First-principles data

vdW-DF2 gives a Ce dopant on a La site in LaRu4B4 [P4_2/n] (1 in 4) an energy of substitution of -0.16 eV.
HSE predicts that Mg2GaAlIn2O8 [Cm] has an E_onset (α = 10 μm⁻¹) of 5.385 eV, an optical reflectance for 589 nm light of 7.896 %, an index of refraction at 589 nm of 1.782, a k at 589 nm of 0.000, an index of refraction at 193 nm of 1.963 and a k at 193 nm of 0.287.